At the DFT-PBE level, the (100) surface of PdAu3 (C2/m) (14.1 Å film) shows a density of states within about 0.2 eV of the Fermi energy of 0.388 states/eV per atom.